Calculated properties

compound	symmetry	theory	remark	total-energy difference E − E_R3c [meV/atom]
paraelectric LN	-	r2SCAN	doubtful: it includes the strain energy of another functional's geometry	33.63
LiTaO3 (lithium tantalate)	Cmcm	LDA	-	221.7
ZnSnO3 (zinc metastannate)	Pnma	rigid-ion Morse (force field)	-	57.13
BiFeO3	R3m	r2SCAN	doubtful: it includes the strain energy of another functional's geometry	41.55
TiRuO3	R-3	PBE+U	-	111.8
BiScO3 (bismuth scandate)	P4mm	LAK	doubtful: it includes the strain energy of another functional's geometry	91.84
BiAlO3	R3m	r2SCAN	doubtful: it includes the strain energy of another functional's geometry	3.75
ZnGeO3	Pnma	SevenNet-0 (machine-learned potential)	-	26.92